DFT (r2SCAN) run on orthorhombic YCo2Zn10 (Fmmm) finished: G = 53 GPa, Young's modulus = 136 GPa